crystal, space group, system, method, remark, result
Sc3Ir2Co, P-3m1, -, WC, "doubtful: the average over energy may be far from the value at the Fermi level itself, and can even change the other way", degree of spin polarisation around EF 15.27 %
Ru6NiCu2Al5, P4mm, "iron at the ruthenium position (site 3 of 6), with 16.7% iron", DFT-HSE06, -, degree of spin polarisation around EF -32.26 %; maximum spin magnetic moment on a single atom 2.714 Bohr magnetons
Ti5Fe4Rh, P4/mmm, "(110) surface, 8.3 Å film", DFT-PBEsol, doubtful, degree of spin polarisation around EF -5.40 %
Nb2Co3Cu, R-3m, "neutral copper vacancy, cell size N_atoms = 24", DFT-r2SCAN, -, degree of spin polarisation around EF -1.63 %; maximum spin magnetic moment on a single atom 1.749 Bohr magnetons